First-principles data

r2SCAN+rVV10 run on NbSe2S (space group P21/m) finished: reflectivity at 450 nm = 32 %, reflectivity at 550 nm = 40 %, reflectivity at 633 nm = 42 %, reflectivity at 650 nm = 42 %
r2SCAN+U run on rhombohedral FeSn3P6O24 (space group R3, no. 146) finished: n(P 3p) per atom summed over filled states = 1.0, band center ε_3p − E_VBM of occupied P states = -4.83 eV, n(O 2p) per atom summed over filled states = 5.0, band center ε_2p − E_VBM of occupied O states = -2.62 eV
DFT-r2SCAN run on orthorhombic CoMn5Ta6 (space group Immm, no. 71) finished: shortest Ta–Mn distance = 2.63 angstrom, shortest Ta–Co distance = 2.65 angstrom
r2SCAN+rVV10 run on C30H36B2O4 (space group P-1) finished: enthalpy of formation = -0.2 eV/atom